First-principles data

Formula & Symmetry & Case & Theory & Remark & Result \\
\hline
AlCuNb & I4mm & (100) slab, slab thickness = 4.3 Å & PBEsol & - & work function Φ 4.10 eV \\
AlPd$_6$La$_2$ & - & thin film exposing the (10$\bar{1}$0) face, approximately 10 Å thick, indexed in the ordered unit cell, with Ce on the outermost La sites & PBEsol+SOC & - & density of states N(E) averaged over approximately E$_F$ ± 0.2 eV 1.395 states/eV per atom; max. atomic spin moment m$_s$ 0.746 μ_B; maximum on-site orbital magnetic moment (absolute value) 0.971 μ_B \\
PtScMg & P$\bar{6}$2m & - & PET-OMat-S (machine-learned potential) & without LO-TO splitting & highest-frequency Γ mode without LO–TO splitting 324 cm-1 \\
Cu$_2$AuPd$_2$ & Cmcm & - & vdW-DF3-opt2 & - & density of states N(E) averaged over approximately E$_F$ ± 0.4 eV 0.601 states/eV per atom \\
GaIn$_3$Se$_4$ & P$\bar{6}$m2 & P at the Se position (P$_{\mathrm{Se}}$) (site 1 of 4), substituted fraction x = 1/24 & vdW-DF2 & doubtful & net spin magnetization integrated over the cell 0.131 μ_B; max. atomic spin moment m$_s$ 0.025 μ_B \\
BaIrAs2 & Cmcm & (001) surface, 6.8 Å film & PBEsol & - & density of states N(E) averaged over approximately E$_F$ ± 0.2 eV 0.818 states/eV per atom \\
In4Al3P7 & R3m & neutral In vacancy (site 4 of 4), 42-atom cell & LDA & doubtful & net spin magnetization integrated over the cell 0.999 μ_B \\
Zn$_7$SeTe$_6$ & R3m & neutral Se on the Te site (Se$_{\mathrm{Te}}$) (site 5 of 6), pure-element reservoirs, 42-atom supercell & PET-OMat-S+D3(BJ) (machine-learned potential) & - & defect formation enthalpy ΔH$_f$ -0.45 eV \\
Al$_4$Ga$_4$NP$_7$ & P1 & Zn at the Ga position (Zn$_{\mathrm{Ga}}$) (site 1 of 4), substituted fraction x = 1/8 & HSE06 & - & ΔE$_{sub}$ 1.40 eV \\
ZnBa$_2$ & I4/mmm & (110) slab, slab thickness = 5.7 Å & LDA & - & theoretical E$_{gap}$ 0.00 eV \\
AuScBaS$_3$ & P2$_1$/m & - & r²SCAN & - & theoretical minimum direct band gap 0.246 eV \\
Al$_2$PtIrMg$_4$ & P$\bar{6}$m2 & (11$\bar{2}$0) slab, slab thickness = 10.8 Å & PBEsol & - & surface energy 1.41 J m⁻² \\
Sn$_2$NiCo$_3$Y$_4$ & Cm & - & PET-OMat-S (machine-learned potential) & - & transverse sound velocity v$_t$ of the polycrystalline aggregate 2.289 km s⁻¹; Θ$_D$ (elastic) 279.2 K \\
Ca$_4$GeS$_5$ & - & thin film exposing the (100) face, ~9 Å thick, indexed on the ordered crystal's axes & HSEsol & - & ionization energy 4.64 eV \\
Rh$_2$Mo & Pnma & (100) slab, slab thickness = 9.4 Å & BEEF-vdW & - & work function Φ 4.87 eV \\
Li$_2$RbF$_3$ & I4/mmm & (100) slab, slab thickness = 5.8 Å & PBEsol & - & E$_{vac}$ − E$_{CBM}$ 1.03 eV \\
AgYS$_2$ & C2/m & (001) slab, slab thickness = 12.2 Å & r2SCAN+D3(BJ)-ATM+SOC & - & E$_{vac}$ − E$_{CBM}$ 4.27 eV \\
NiCu$_3$Ca$_2$As$_4$ & P$\bar{4}$m2 & neutral As-site vacancy (V$_{\mathrm{As}}$) (site 3 of 3), supercell of 30 atoms & HSE06 & - & density of states N(E) averaged over approximately E$_F$ ± 0.4 eV 0.323 states/eV per atom \\
CrMgRbBr$_6$ & P312 & (11$\bar{2}$0) slab, slab thickness = 10.0 Å & HSE06 & - & max. atomic spin moment m$_s$ 3.031 μ_B \\
V$_3$TiO$_8$ & Pm & neutral vanadium-site vacancy (v$_{\mathrm{V}}$) (site 1 of 3), supercell of 24 atoms & r²SCAN & - & net spin magnetization integrated over the cell 1 μ_B; max. atomic spin moment m$_s$ 0.383 μ_B \\
SrSiO3 & Pm-3m & Nb substituting for Sr, 1 in 7 & r²SCAN & - & theoretical width of the largest electronic gap close to E$_F$ 2.997 eV; theoretical energy gap between occupied and unoccupied states 0.000 eV \\
CuPt$_2$Co$_4$ & R$\bar{3}$m & (11$\bar{2}$0) slab, slab thickness = 5.2 Å & PBEsol & - & mean NN distance 2.385 Å; separation of the film's two opposite outermost atomic planes 4.051 Å; shortest interatomic distance 2.297 Å \\
AuAgCs$_{10}$O$_4$Te$_2$ & I4/mmm & - & r²SCAN & - & ΔE$_f$ -1.17 eV/atom \\
RhSb & - & thin film exposing the (001) face, approximately 10 Å thick, with As on the outermost Sb sites & TM & - & work function Φ 4.88 eV \\
Mg6Y3ScCo4 & Cm & - & SevenNet-l3i5 (machine-learned potential) & - & volume per atom 21.3 Å^3/atom \\
famatinite-type Cu$_3$AsSe$_4$ & - & Pd at the As position (Pd$_{\mathrm{As}}$), substituted fraction x = 1/4 & optB88-vdW & doubtful: it includes the strain energy of another functional's geometry & ΔE$_{sub}$ 0.06 eV \\
CrLaP$_2$O$_8$ & P$\bar{3}$ & - & HSE06 & - & theoretical width of the largest electronic gap close to E$_F$ 5.393 eV; theoretical energy gap between occupied and unoccupied states 5.393 eV; max. atomic spin moment m$_s$ 2.852 μ_B \\
Al$_7$Ti$_3$ & C2/m & - & r²SCAN & - & volume per atom 15.7 Å^3/atom \\
hafnium titanium tin sulfide (HfTiSnS6) & Cm & - & rVV10 & - & reciprocal of the direction-averaged inverse hole effective mass 0.722 m_e \\
NiFe$_4$ & R$\bar{3}$m & - & EAM (force field) & - & volume per atom 11.6 Å^3/atom \\
Cd$_2$BaK$_2$Te$_4$ & C2/m & (010) slab, slab thickness = 4.6 Å & HISS & - & E$_{vac}$ − E$_{CBM}$ 2.35 eV \\
RhBaB & P4/nmm & Cu at the Rh position (Cu$_{\mathrm{Rh}}$), substituted fraction x = 1/8 & r2SCAN+SOC & - & density of states N(E) averaged over approximately E$_F$ ± 0.4 eV 0.618 states/eV per atom \\